Calculations on ZnLaCsTe3 (space group Cmcm) with r2SCAN + SOC yield a valence spin splitting of 0.00 meV, a valence spin splitting coefficient α of 0.00 eV Å, a conduction spin splitting of 0.00 meV and a conduction spin splitting coefficient α of 0.00 eV Å.